Simulation summary

r²SCAN predicts that HgW2Se2S2 [P63/mmc] has a mass density of 8.73 g/cm^3, an energy above the convex hull of competing phases of 21 meV per atom and an atomization energy per atom of 4.54 eV per atom.
r²SCAN predicts that Pb2(PO4)Cl [P21/c] has a formation energy of -1.96 eV per atom.
r²SCAN predicts that H at an interstitial site (H_i) in Ni2GaGe3 [P-4m2] (remark: in a cell of 12 atoms) has a binding energy of a single interstitial H atom of -1.01 eV and an effective volume of one added hydrogen atom of 6.2 Å³.
r²SCAN, from the Fermi surface gives HfCo2Si2 [Pbcm] a mean intraband plasma frequency of 2.77 eV.
r²SCAN+D4 predicts that Li2HfN2 [P-3m1] has a mass density of 7.46 g/cm^3 and an energy above the convex hull of competing phases of -114 meV per atom.
r²SCAN gives SrPtO3 [Pnma] a mass density of 8.77 g/cm^3, an energy above the convex hull of competing phases of 59 meV per atom and an atomization energy per atom of 4.84 eV per atom.
r²SCAN predicts that Co6AlSi [P4/mmm] has a rigidity modulus of 105 GPa and a modulus of elasticity in tension of 270 GPa.
r²SCAN+rVV10 predicts that RbTi6Cl7 [P3] has a formation energy of -1.53 eV per atom.